Simulation summary

At the rev-vdW-DF2 level, the band of the symmetric N-H stretch of hydrogen-bonded NH2 bonded to Ru and Si (one mode per cell) at the reacting site after the step Ru(chd)(CO)3 → Ru(chd)(CO)2* + CO (chd = 1,3-cyclohexadiene) on β-Si3N4(0001) with 6.0 NH2 and 6.0 NH per nm² (1.5 nm² cell) (remark: not checked against measurements; the product may have lower forms) shows an I_IR per cell (E ⊥ surface) of 15 km/mol.
At the r²SCAN+rVV10 level, the band of the wag of CH2 bonded to C and N (mixed with the umbrella of CH3 bonded to C; twist of CH2 bonded to C and N; one mode per cell) at the reacting site after the step O-H* + (O)2Hf(NEtMe)2* → (O)3Hf(NEtMe)* + HNEtMe (earlier: Hf(NEtMe)4 binds at O-H and loses NEtMe as HNEtMe, then the grafted group loses NEtMe as HNEtMe to another O-H) on amorphous SiO2 with 4.1 OH/nm² (1.5 nm² per periodic cell) (remark: not checked against measurements; one small patch, and a learned potential made the glass; the product may have lower forms) shows an I_IR per cell (E ⊥ surface) of 9.6 km/mol.
At the rev-vdW-DF2 level, the band of the antisymmetric C-H stretch of CH3 bonded to N (2 modes per cell) at the reacting site before the step NMe2* → MeN=CH2* + H* (earlier: NMe2 is adsorbed alone) on adsorbate-free Ru(0001) (1.0 nm² per periodic cell) (remark: not checked against measurements) shows an I_IR per cell (E ⊥ surface) of 0.0 km/mol.
According to r²SCAN+rVV10, the band of the symmetric Si-H stretch of SiH3 bonded to Ge (one mode per cell) at the reacting site after the step SiH3CH3(g) → SiH3* + CH3* (at the two atoms of one dimer (bare Si and bare Ge)) on otherwise H-covered Si(001)-2×1 (2.4 nm² cell) (remark: not checked against measurements; the product may have lower forms) has an I_IR per cell (E ⊥ surface) of 33 km/mol.